{"formula": "Ag1 Br4 Li3", "sg": "Pm-3m, cubic", "xc": "r2SCAN+rVV10", "E_f [eV/atom]": -1.4}
{"formula": "S2 Sc1 Tl1", "sg": "P6_3/mmc, hexagonal", "xc": "r2SCAN+rVV10", "E_f [eV/atom]": -1.6}
{"formula": "Al3 B10 Mo2", "sg": "P6/mmm, hexagonal", "xc": "PBEsol", "E_f [eV/atom]": -0.2}
{"formula": "MgMn2F6", "sg": "R3", "xc": "r2SCAN+U", "E_f [eV/atom]": -3.2}
{"formula": "Sb1 Se2 Tl1", "sg": "P2_1/m, monoclinic", "xc": "r2SCAN+rVV10", "E_f [eV/atom]": -0.4}
{"formula": "Li1 O4 Rb2 V1", "sg": "Cmc2_1, orthorhombic", "xc": "r2SCAN", "E_f [eV/atom]": -2.4}
{"formula": "Ca1 Ge2 Pd2", "sg": "I4/mmm, tetragonal", "xc": "r2SCAN", "E_f [eV/atom]": -0.7}
{"formula": "Th2 Tl1", "sg": "I4/mcm, tetragonal", "xc": "r2SCAN", "E_f [eV/atom]": -0.2}
{"formula": "Cu1 Ge2 La3", "sg": "Pnma, orthorhombic", "xc": "r2SCAN", "E_f [eV/atom]": -0.8}
{"formula": "Cs4CaF6", "sg": "R-3c", "xc": "r2SCAN", "E_f [eV/atom]": -3.2}
{"formula": "barium metavanadate", "sg": "C2/m, monoclinic", "xc": "r2SCAN+rVV10", "E_f [eV/atom]": -2.8, "experiment": "BaV2O6 (C222): formation enthalpy = -2282 kJ/mol, or -2.6279 eV/atom (298 K)"}
{"formula": "Li2FeTeO6", "sg": "P-1", "xc": "r2SCAN+U", "E_f [eV/atom]": -1.5}
{"formula": "KLi5Se3", "sg": "Amm2", "xc": "r2SCAN+rVV10", "E_f [eV/atom]": -1.3}
{"formula": "MnH3AsO6", "sg": "P63", "xc": "r2SCAN+rVV10", "E_f [eV/atom]": -1.4}
{"formula": "Li4(BH4)Cl3", "sg": "Cc", "xc": "PBEsol", "E_f [eV/atom]": -1.1}
{"formula": "LiLaCd2", "sg": "Fm-3m", "xc": "r2SCAN", "E_f [eV/atom]": -0.3}
{"formula": "K1 P2 Re1", "sg": "P6_3/mmc, hexagonal", "xc": "r2SCAN+rVV10", "E_f [eV/atom]": -0.4}
{"formula": "Au2 Pb2 Sn1 Tl1", "sg": "P-4m2, tetragonal", "xc": "PBEsol", "E_f [eV/atom]": 0.0}
{"formula": "P2 Pa1 S6", "sg": "R-3, rhombohedral", "xc": "r2SCAN", "E_f [eV/atom]": -0.7}
{"formula": "MoSe2", "sg": "C2/m", "xc": "r2SCAN+rVV10", "E_f [eV/atom]": -0.6, "experiment": "MoSe2 (P63/mmc): formation enthalpy = -234.4 kJ/mol (298 K, fluorine combustion calorimetry)"}
{"formula": "Nb2Te", "sg": "P4/nmm", "xc": "r2SCAN", "E_f [eV/atom]": -0.3}
{"formula": "As2 C1 O5", "sg": "P2_13, cubic", "xc": "r2SCAN+rVV10", "E_f [eV/atom]": -1.3}
{"formula": "half-Heusler NbIrSn", "xc": "r2SCAN", "E_f [eV/atom]": -0.7}
{"formula": "Ge1 S1 Se1", "sg": "Pmmn, orthorhombic", "xc": "r2SCAN+rVV10", "E_f [eV/atom]": -0.3}
{"formula": "Fe2 Th1", "sg": "Fd-3m, cubic", "xc": "r2SCAN", "E_f [eV/atom]": 0.1}
{"formula": "Nd2 O5 Se2 Ti2", "sg": "Cmmm, orthorhombic", "xc": "r2SCAN", "E_f [eV/atom]": -3.1}
{"formula": "Cu1 Sb1 Ti1", "sg": "P6_3/mmc, hexagonal", "xc": "r2SCAN", "E_f [eV/atom]": -0.2}
{"formula": "Ba1 Cd2 Pt2", "sg": "I4/mmm, tetragonal", "xc": "r2SCAN", "E_f [eV/atom]": -0.6}
{"formula": "calcium bromide", "sg": "Pbcn, orthorhombic", "xc": "r2SCAN+rVV10", "E_f [eV/atom]": -2.3, "experiment": "CaBr2 (Pnnm): formation enthalpy = -682.8 kJ/mol, or -2.359 eV/atom"}
{"formula": "titanium(III) oxide", "sg": "Cmcm, orthorhombic", "xc": "r2SCAN+rVV10", "E_f [eV/atom]": -3.1, "experiment": "Ti2O3 (trigonal, R-3c): formation enthalpy = -1521 kJ/mol (298 K)"}
{"formula": "Te4 Ti3", "sg": "P6_3/m, hexagonal", "xc": "r2SCAN+rVV10", "E_f [eV/atom]": -0.9}
{"formula": "Cd1 Na1 Sb1", "sg": "Pnma, orthorhombic", "xc": "r2SCAN+rVV10", "E_f [eV/atom]": -0.4}